First-principles data

Task: estimate the GGA-PBEsol result for La4FeRuRh2Ge8 in Cm, monoclinic.
Answer: energy of formation -0.77 eV per atom